Calculations on an H atom (of a hydroxyl; nearest O at 0.990 and 1.76 Å; its O has In at 2.17 Å (which has 6 O), In at 2.18 Å (6 O), In at 2.37 Å (4 O)) at interstitial H (charge -1; as a hydroxyl; nearest metals Zn at 2.2 Å, In at 2.6 Å, Ga at 2.6 Å, In at 2.7 Å and In at 2.8 Å) in a-InGaZnO4 cooled at a rate of 3 × 10¹² K/s with HSE06 on r2SCAN geometries (remark: such values missed their lab check, which had only other elements; a learned potential made the glass; metals trap two of the electrons, and in HSE06 such forms are almost never as stable as charge +1; includes a lasting rearrangement of the glass) yield an electric quadrupole coupling constant C_Q of the ²H nucleus of 0.217 MHz and a ηQ of 0.10.